crystal, symmetry, system, functional, remark, result
monoclinic Cr3Mo2WB6, "C2, No. 5", -, MACE-MPA-0 (machine-learned potential), -, volume 9.3 Å³ per atom
LuTaSe4, P2/c, -, DFT-PBEsol, -, bulk modulus 69 GPa
rhombohedral BeCd3TeSe3, "R3m, No. 160", -, MACE-MPA-0+D3(BJ) (machine-learned potential), -, volume 26.6 Å³ per atom
rhombohedral KLaS2, "R-3m, No. 166", +3% uniaxial strain along [1-100], DFT-PBEsol, -, "energy relative to the unstrained cell 5.382 meV/atom; uniaxial stress, positive in tension 2.066 GPa"
trigonal Mg2SrO3, "P-3m1, No. 164", -, DFT-PBEsol, -, energy of formation -2.65 eV per atom
triclinic CuGeF6, "P-1, No. 2", -1.5% biaxial strain in the (001) plane, evGW@r2SCAN, -, theoretical band gap 9.45 eV
monoclinic In2Al2N3Sb, "Pm, No. 6", -, PET-OMat-S (machine-learned potential), -, bulk modulus 90 GPa
tetragonal BeHgZn2Te4, "I-4, No. 82", -, PET-OMat-S (machine-learned potential), -, elastic constant C44 29.52 GPa; Poisson's ratio (Hill average) 0.283; longitudinal speed of sound in a polycrystal 3.476 km/s; transverse speed of sound in a polycrystal 1.913 km/s; elastic Debye temperature 206.0 K
K2PdSe2, Immm, -, DFT-r2SCAN, -, volume 27.1 Å³ per atom
orthorhombic La2Co5NiCu4, "Cmmm, No. 65", -, DFT-PBEsol, -, energy of formation -0.04 eV per atom
NaC2O2, C2/m, -, TASK, -, theoretical smallest direct gap 2.992 eV
rhombohedral ScVN2, "R-3m, No. 166", -, PET-MAD-S 1.6 (machine-learned potential), -, elastic constant C44 180.8 GPa; Poisson's ratio (Hill average) 0.239; longitudinal speed of sound in a polycrystal 9.456 km/s; transverse speed of sound in a polycrystal 5.539 km/s; elastic Debye temperature 856.4 K
PbSn2ZnSeS3, Cm, -, DFT-r2SCAN, doubtful, static permittivity 26.1
PtNi4, I4/m, -4.5% uniaxial strain along [110], PBEsol+SOC, -, "density of states within about 0.2 eV of the Fermi level 1.563 states/eV per atom; largest spin moment on one atom 0.632 μB; largest orbital moment on one atom, in size 0.103 μB"
K2NaLiSSe, Pmm2, -, DFT-r2SCAN, -, longest distance from K to its first shell of neighbours 3.486 Å
rhombohedral ordered Cd0.75Zn0.25S, "R3m, No. 160", -, DFT-PBEsol, -, volume 23.3 Å³ per atom
MoCo2, Immm, -, DFT-r2SCAN, -, longest distance from Co to its first shell of neighbours 2.685 Å
monoclinic ordered CdSiAs0.5P1.5, "C2, No. 5", -, DFT-r2SCAN, -, lowest optical phonon at the zone centre (negative if imaginary) 63.68 cm⁻¹
LiNbO3-type ZnGeO3, "R3c, No. 161", "+2% uniaxial strain along [11-20], other dimensions held", r2SCAN+D3(BJ), -, theoretical smallest direct gap 2.232 eV
hexagonal IrCuAl2, "P-6m2, No. 187", -, DFT-HSE06, -, elastic Debye temperature 393.1 K
trigonal PbCr2O6, "P-31m, No. 162", -, SevenNet-l3i5 (machine-learned potential), doubtful: it relaxed to a cell whose proportions differ from the given one's by over 8%; without LO-TO splitting, top optical phonon 565 cm⁻¹
tetragonal scheelite BiVO4, I41/a, -, DFT-PBEsol, -, lowest optical phonon at the zone centre (negative if imaginary) 69.74 cm⁻¹
orthorhombic GeO, "Imm2, No. 44", at 2 GPa, DFT-HSE06, -, theoretical smallest direct gap 2.908 eV
rhombohedral Y3C, "R-3c, No. 167", -, DFT-r2SCAN, doubtful, resistivity at 300 K 272.1 μΩ cm